DFT results

Rb2PdC2 (space group P-31m) by r2SCAN => density 3.77 g/cm³, energy above competing phases 7 meV/atom, cohesive energy 4.20 eV/atom
rhombohedral calcium scandium tantalum oxide (Ca2ScTaO6) (space group R3) by r2SCAN => magnetic moment 0.0 μB/atom
LiW2O6 (space group Immm) by r2SCAN => plasmonic quality −ε1/ε2 at 633 nm 0.00, ratio of the second-greatest to the greatest of the three principal plasma energies 0.95, mean ε2 of the transitions between bands from 800 to 2500 nm 0.2
monoclinic beryllium gallium fluoride (BeGaF5) (space group C2/c) by r2SCAN+rVV10 => static dielectric constant 4